Calculated properties

compound	space group	theory	result
CaCdF$_{4}$	Cmmm, no. 65	DFT-PBEsol	frequency of the lowest Γ-point optical mode (negative values denote imaginary frequencies) 30.44 cm⁻¹
CsPt2Te3	R-3m	DFT-r2SCAN	formation energy per atom -0.7 eV per atom